DFT results

Ca3Pd2Ag3 (space group P-62m) by r2SCAN => real permittivity ε′ at 633 nm -3.9, ε<sub>2</sub> at 633 nm 11
MgCu<sub>2</sub>Zn<sub>9</sub> (space group P6/mmm, hexagonal) by r2SCAN => B<sub>0</sub> 90 GPa
Nb2Ni2Pt (space group P4/mbm) by r2SCAN => heat of formation -0.40 eV atom⁻¹
Ba<sub>2</sub>YMoO<sub>6</sub> (space group I4/mmm, tetragonal) by r²SCAN+U => density-of-states mass of conduction electrons 2.1 m_0, effective density of states at the conduction band edge at 300 K 7.7e+19 per cm³, energy of the next same-spin conduction band above the lowest conduction band 0.09 eV, effective hole mass 6.5 m_0, hole DOS mass m<sub>dh</sub> 8.3 m_0, N<sub>v</sub> at 300 K 6e+20 per cm³
LaYNi2Si2 (space group P-3m1) by r2SCAN => resistivity–mean free path product along the worst axis 20.2 ×10⁻¹⁶ Ω m²
C6H10BaNiO11 (space group Cc) by r²SCAN+U+rVV10 => absolute value of the nuclear quadrupole coupling constant of nickel 5.62 MHz, frequency of the uppermost Ni NQR line 3.07 MHz
aluminum selenate (Al<sub>2</sub>(SeO<sub>4</sub>)<sub>3</sub>) (space group R-3, rhombohedral) by r2SCAN => bulk/shear modulus ratio 1.43, speed of longitudinal sound waves 5.71 km/s, S-wave velocity V<sub>S</sub> 3.43 km/s, average sound velocity 3.80 km/s, θ<sub>Debye</sub> 480 K, κ<sub>L</sub>,min 1.3 W/m-K
Y<sub>2</sub>RhSn<sub>2</sub> (space group C2/m, monoclinic) by r2SCAN (remark: metallic, and in good metals electrons carry most of the heat) => bulk/shear modulus ratio 2.08, speed of longitudinal sound waves 4.47 km/s, S-wave velocity V<sub>S</sub> 2.42 km/s, average sound velocity 2.70 km/s, θ<sub>Debye</sub> 279 K, κ<sub>L</sub>,min 0.62 W/m-K
BiMoO4Cl (space group C2/m) by r2SCAN => avg. Bader charge (Bi) 2.07 e, avg. Bader charge (Mo) 2.76 e, avg. Bader charge (O) -1.05 e, avg. Bader charge (Cl) -0.62 e
Sr<sub>2</sub>Cu<sub>6</sub>Zn<sub>3</sub> (space group R-3c, rhombohedral) by r2SCAN => width of the photon-energy range with hyperbolic dispersion 0.00 eV, mean ε2 over 800–2500 nm (interband only, no Drude term) 33
CuNiS<sub>4</sub> (space group C2/c, monoclinic) by r²SCAN+rVV10 => minimum S–S interatomic distance 2.06 Å, shortest Ni–S distance 2.16 Å, shortest Cu–S distance 2.22 Å
Ba<sub>2</sub>Ag<sub>4</sub>GeBi<sub>3</sub> (space group P-4m2, tetragonal) by r²SCAN+rVV10 => cell volume per atom 27.3 Å³/atom
Sc<sub>5</sub>Al<sub>4</sub> (space group P6<sub>3</sub>/mcm, hexagonal) by r2SCAN => Curie-Weiss temperature θ<sub>CW</sub> 18 K
ScHfCo<sub>4</sub> (space group F-43m, cubic) by r²SCAN with spin–orbit coupling => net spin magnetization 0.58 T
Ta<sub>5</sub>Mo<sub>4</sub>Pt (space group P4/mmm, tetragonal) by r2SCAN => imaginary dielectric function ε<sub>2</sub> (interband only) at 0.5 eV 109, imaginary dielectric function ε<sub>2</sub> (interband only) at 0.75 eV 77, imaginary dielectric function ε<sub>2</sub> (interband only) at 1 eV 51, imaginary dielectric function ε<sub>2</sub> (interband only) at 1.25 eV 41, imaginary dielectric function ε<sub>2</sub> (interband only) at 1.5 eV 33, imaginary dielectric function ε<sub>2</sub> (interband only) at 2 eV 25
Ba<sub>2</sub>PtZn<sub>3</sub>Ge<sub>4</sub> (space group P-4m2, tetragonal) by r2SCAN => bare intraband plasma frequency ħω_p 4.43 eV, smallest eigenvalue of the unscreened plasma frequency tensor 2.68 eV, lowest plasmon excitation energy 12.35 eV, solar absorptance of an opaque sample 39 %, visible light transmission (VLT) through a 10 nm film 27 %, width of the photon-energy range with hyperbolic dispersion 0.00 eV
HfZrMnRh (space group P4mm) by r2SCAN => perceptual lightness L* 76, colour parameter a* 2, b* value -4, C* (CIELAB color) 4
Ni<sub>4</sub>Ir (space group I4/m, tetragonal) by r2SCAN => magnetic moment on the nickel atom 0.82 μB, magnetic moment on the iridium atom 0.78 μB
Sc12Mn5C15 (space group P-62m) by r2SCAN => cell volume per atom 12.8 Å³/atom
Ca3FeAlZr2SiO12 (space group I-42d) by r²SCAN+U => shear modulus G 70.0 GPa, modulus of elasticity in tension 178 GPa, transverse contraction ratio 0.28, D<sub>calc</sub> 4.08 g/cc, modulus of hydrostatic compression 133 GPa, elastic anisotropy (universal index) 0.13
layered LCO by r²SCAN+U shifted to the HSE06 gap => real part of the refractive index at 589 nm with the electric field perpendicular to c 2.37, refractive index at 589 nm for light polarized along c 2.14
BaCu<sub>3</sub>O<sub>4</sub> (space group Cmmm, orthorhombic) by r2SCAN => 5p-projected electron count per Ba site in the occupied bands 5.9, normalized first moment of the occupied Ba 5p projected density of states about the VBM -12.09 eV, 3d-projected electron count per Cu site in the occupied bands 9.2, normalized first moment of the occupied Cu 3d projected density of states about the VBM -2.94 eV, 2p-projected electron count per O site in the occupied bands 5.2, normalized first moment of the occupied O 2p projected density of states about the VBM -3.75 eV
Ti<sub>3</sub>TaNi<sub>2</sub> (space group P4/mmm, tetragonal) by r2SCAN => shear modulus G 39.7 GPa, modulus of elasticity in tension 110 GPa, transverse contraction ratio 0.39, D<sub>calc</sub> 8.27 g/cc, modulus of hydrostatic compression 162 GPa, elastic anisotropy (universal index) 3.3
YRh4ZnAl2 (space group P4/mmm) by r2SCAN => shortest Rh–Al distance 2.61 Å, shortest Rh–Zn distance 2.61 Å, shortest Y–Rh distance 2.75 Å
C11H21NO4 (space group P21) by r²SCAN+rVV10 => a-axis hole mass m<sub>h</sub>,a 12 m_0, b-axis hole mass m<sub>h</sub>,b 18 m_0
EuCuSb (space group P6<sub>3</sub>/mmc, hexagonal) by HSE06 => calculated band gap E<sub>g</sub> 0.00 eV
Tl<sub>3</sub>Sc<sub>2</sub>CrS<sub>6</sub> (space group C2/m, monoclinic) by r2SCAN => net spin moment 0.00 μB/atom
Ti11Rh4Pd9 (space group Cmmm) by r2SCAN => 3d-projected electron count per Ti site in the occupied bands 2.8, occupied Ti 3d band centre relative to E<sub>F</sub> -2.14 eV, 4d-projected electron count per Rh site in the occupied bands 8.3, occupied Rh 4d band centre relative to E<sub>F</sub> -3.35 eV, 4d-projected electron count per Pd site in the occupied bands 9.2, occupied Pd 4d band centre relative to E<sub>F</sub> -3.69 eV
FeBO3 (space group P63/mmc) by r²SCAN+U => avg. Bader charge (Fe) 2.01 e, avg. Bader charge (B) 2.44 e, avg. Bader charge (O) -1.48 e
Hf<sub>3</sub>Zr<sub>3</sub>CuSb<sub>2</sub> (space group P-62m, hexagonal) by r2SCAN => cell volume per atom 21.2 Å³/atom
EuReH<sub>9</sub> (space group Cmcm, orthorhombic) by HSE06 => calculated direct band gap 2.52 eV, calculated electronic band gap E<sub>g</sub> with SOC included 2.31 eV
V<sub>2</sub>PtSi<sub>2</sub> (space group P4/mbm, tetragonal) by r2SCAN => density of states at the Fermi level 0.15 per eV per atom